Pca2_1 ZrO$_{2}$ (100) slab in vacuum (8 cation layers), polar axis along c, clean surfaces | one-shot HSE06 on r²SCAN+rVV10 orbitals and geometries (remark: this method missed its lab check; the k-mesh can miss a band edge) | ionisation energy (from the bulk band edge, mean of both faces): 8.54 eV
substrate-free HfO$_{2}$ film 4 cation layers thick, cut parallel to the (010) plane of the monoclinic P21/c crystal, clean surface | HSE06 on r²SCAN+rVV10 geometries (remark: this method missed its lab check; it may have no barrier to the lower form; only metastable; the k-mesh can miss a band edge) | ionisation energy (from the bulk band edge, mean of both faces): 8.86 eV
substrate-free Hf$_{0.5}$Zr$_{0.5}$O$_{2}$ film 2 cation layers thick, cut parallel to the (111) plane of the monoclinic P21/c crystal, Hf and Zr ordered in alternating planes, 4 × (O → 2 F) per face per 49 Å² surface cell | one-shot HSE06 on r²SCAN+rVV10 orbitals and geometries (remark: this method missed its lab check; it may have no barrier to the lower form; only metastable; the k-mesh can miss a band edge) | ionisation energy (from the bulk band edge, face with the higher vacuum level): 10.83 eV | ionisation energy (from the bulk band edge, face with the lower vacuum level): 10.80 eV